Simulation summary

## GaHfTaO6 in Cc, monoclinic
PBE results
atomic volume: 13 Å³/atom

## Lu2O2Te in I4/mmm
PBE results
atomic volume: 18 Å³/atom